Q: What does r2SCAN give for the (110) InO₄V-I surface?
A: The surface energy is 0.5 J/m².

Task: estimate the r2SCAN result for the (101̄1) Al₃SiY₂ surface in #166.
Answer: surface energy 1.3 J/m²

Task: estimate the r2SCAN result for the (321) AlNb₆Os surface in #200.
Answer: surface energy 2.7 J/m²

Task: estimate the r2SCAN+rVV10 result for the (010) MnPb₁₅S₄₈ surface in #1.
Answer: surface energy 0.3 J/m²

Q: What does r2SCAN give for the (100) A15 IrTi₃ surface?
A: The surface energy is 2.2 J/m².

Task: estimate the r2SCAN result for the (102) As₄Ga₂MgSn surface in #121.
Answer: surface energy 0.7 J/m²

Task: estimate the r2SCAN result for the (100) β-NaFeO2-type GeN₂Zn surface.
Answer: surface energy 1.8 J/m²

Q: What does r2SCAN+rVV10 give for the (202̄1) hexagonal BiRb₃ surface (remark: may be polar)?
A: The surface energy is 0.3 J/m².

Task: estimate the r2SCAN result for the (101̄0) Fe₃Mo₂Si surface in #194.
Answer: surface energy 2.9 J/m²

Task: estimate the r2SCAN result for the (111) MnNb₃₆Si₂₃ surface in #25.
Answer: surface energy 2.4 J/m²

Task: estimate the r2SCAN result for the (111) O₁₆ThTi₇ surface in #1.
Answer: surface energy 1.0 J/m²

Q: What does r2SCAN give for the (100) GeLi₂MgTe₄ surface in #82?
A: The surface energy is 0.4 J/m².

Task: estimate the r2SCAN result for the (131) Al₃O₇SmSr surface in #35.
Answer: surface energy 1.4 J/m²

Q: What does r2SCAN give for the (101) surface of Ti2NbSi in P42/n?
A: The surface energy is 2.3 J/m².

Task: estimate the r2SCAN result for the (101) CuPdSr surface in #74.
Answer: surface energy 0.7 J/m²

Q: What does r2SCAN+rVV10 give for the (001) Cd₄Ga₅KS₁₂ surface in #1?
A: The surface energy is 0.6 J/m².

Q: What does r2SCAN give for the (210) CdRh₂Sc surface in #225?
A: The surface energy is 1.8 J/m².

Q: What does r2SCAN give for the (101) B₂Cu₂SSe₃ surface in #5?
A: The surface energy is 0.4 J/m².

Q: What does r2SCAN give for the (111̄) InNaO₆Si₂ pyroxene surface?
A: The surface energy is 0.9 J/m².

Task: estimate the r2SCAN+rVV10 result for the (221) AgInSeTe surface in #9.
Answer: surface energy 0.5 J/m²

Task: estimate the r2SCAN result for the (110) BiO₂ surface in #15.
Answer: surface energy 0.7 J/m²

Task: estimate the r2SCAN+rVV10 result for the (100) As₄Ga₂Sr₃ surface in #15.
Answer: surface energy 0.7 J/m²

Q: What does r2SCAN give for the (112̄2) Ge₇Nb₁₀ surface in #162?
A: The surface energy is 1.9 J/m².

Q: What does r2SCAN give for the (101) AsSiZr₄ surface in #124?
A: The surface energy is 1.9 J/m².